## 4H-silicon carbide, substitutional tin on the carbon site, 4H polytype, hexagonal (h) C site, charge +1, 1 unpaired electron, no free-carrier scattering, 1e20 defects/cm³, averaged over directions
PBEsol (partly with r²SCAN force constants) + T-matrix and Boltzmann transport results
remark: the same calculation in r2SCAN missed its lab check on dopants that give free carriers; the defect's scattering is probably a little low; leaves out scattering by the defect's spin or reorientation; rough, as its electronic state depends on the k-points; sensitive to a small gap between the defect's levels
loss of lattice thermal conductivity (LTC) at room temperature: 73 %
Δ(1/κ) at room temperature: 6.3 m K/kW